Computed values

Task: estimate the r²SCAN result for Ca substituting for Sr (next to 1 Au and 2 Pd) in Sr8Pd5Au (space group I-4) (1 in 16).
Answer: substitution energy -0.04 eV

Q: What does GGA-PBEsol give for the C_As defect (site 2 of 2) in In₇P₂As₂Sb₃ (space group Cm) (on 1 of 6 sublattice sites)?
A: The substitution energy is 3.18 eV.

Q: What does PET-OMat-S (machine-learned potential) give for In substituting for Ga in Mg2Ga2Al3 (space group C2/m) (1 in 8)?
A: The substitution energy is 0.46 eV.

Task: estimate the DFT-LDA result for the Cd_Mo defect in Mo₃Se₄ (space group R3̄) (on 1 of 12 sublattice sites) (remark: doubtful: it includes the strain energy of another functional's geometry).
Answer: substitution energy 1.76 eV